Computed values

crystal  system  theory  remark  result
thermal TiF4–SiH3Cl ALD cycle for TiSi2 on the Si/Ti-terminated (131) face of C54-TiSi2 (a < b < c)  doses: 10 Pa for 2 s then 100 Pa for 10 s, with 5 s purges  a mean-field microkinetic model on r²SCAN+rVV10//rev-vdW-DF2 (worse than guessing on published processes)  this model missed its lab check; some by-products' volatility is assumed; saturation is unsure, as dense layers rebuild the surface; no growth of TiSi2; that may be false, as this functional puts deposition too far uphill  net Si gain per ALD cycle at a substrate temperature of 100 °C 0.00 atoms/nm²; net Ti gain per ALD cycle at a substrate temperature of 100 °C 0.00 atoms/nm²; net Si gain per ALD cycle at a substrate temperature of 200 °C 0.00 atoms/nm²; net Ti gain per ALD cycle at a substrate temperature of 200 °C 0.00 atoms/nm²; net Si gain per ALD cycle at a substrate temperature of 300 °C 0.00 atoms/nm²; net Ti gain per ALD cycle at a substrate temperature of 300 °C 0.00 atoms/nm²
Ni2Si thermal ALD (Ni(CO)4 → SiH2I2) on Ni-terminated delta-Ni2Si(100) (b < a < c)  doses: 10 Pa for 2 s then 100 Pa for 10 s, with 5 s purges  a mean-field microkinetic model on r²SCAN+rVV10//rev-vdW-DF2 (worse than guessing on published processes)  this model missed its lab check; growth from the precursor alone may be false; the model has no sink for the precursor's carbon, so any that stays limits growth; some by-products' volatility is assumed; saturation is unsure, as dense layers rebuild the surface; unlimited, CVD-like growth from an endless supply of gas, off the film's composition, with solid C favoured; the outcome rests on a by-product's vapour pressure, which is very unsure  net Si gain per ALD cycle at a substrate temperature of 300 °C 190000 atoms/nm²
thermally activated (plasma-free) ALD of Ti5Si3 on Ti5Si3(0001) exposing both Si and Ti, half-cycles in the order Ti(C6H6)2, SiH3Cl  doses: 10 Pa for 2 s then 100 Pa for 10 s, with 5 s purges  a mean-field microkinetic model on rev-vdW-DF2 (worse than guessing on published processes)  this model missed its lab check; growth from the precursor alone may be false; the model has no sink for the precursor's carbon, so any that stays limits growth; no growth of Ti5Si3, with solid TiH2 favoured; that may be false, as this functional puts deposition too far uphill; the lack of growth may be false, as a ligand can't leave in the model  net Si gain per ALD cycle at a substrate temperature of 100 °C 0.00 atoms/nm²; net Ti gain per ALD cycle at a substrate temperature of 100 °C 0.00 atoms/nm²